formula; symmetry; system; method; remark; result
BaGa2H2; P-3m1; +3% uniaxial strain along [0001]; DFT (r2SCAN); doubtful; average nearest-neighbor distance 1.883 Å
WOS; Cmmm; -; DFT-PBEsol; -; cell volume per atom 14 Å³ per atom